Computed values

Pb2Sn(PO4)2 (C2/c) was studied in HSE06, where its calculated minimum direct band gap equals 4.20 eV.

DyPaO4 (R-3m, rhombohedral) was studied in r²SCAN, where its density equals 9.76 g/cm³ and its energy relative to competing phases equals 7 meV atom⁻¹.

Within r²SCAN, Tm5Pd2Sb (I4/mcm) is found to have a density of 10.09 g/cm³ and a D(EF) of 0.51 per eV per atom.

Within r2SCAN+U, lead nickelate (R3c, rhombohedral) is found to have an E_form of -1.15 eV atom⁻¹.

SmPdAu2 (Pmn21, orthorhombic) was studied in r²SCAN, where its E_form equals -0.79 eV atom⁻¹.

anti-ThCr2Si2-type La2BiO2 was studied in r2SCAN+rVV10, where its density equals 7.39 g/cm³, its energy relative to competing phases equals -104 meV atom⁻¹, its cohesive energy Ec equals 6.30 eV atom⁻¹ and its D(EF) equals 0.15 per eV per atom.

Within LDA, Er2NiBi2 (P-4m2) is found to have a volume of 24.0 Å³/atom.

Within r2SCAN+rVV10, BaAsSe3 (P21/c, monoclinic) is found to have a density of 5.19 g/cm³ and a cohesive energy Ec of 3.73 eV atom⁻¹.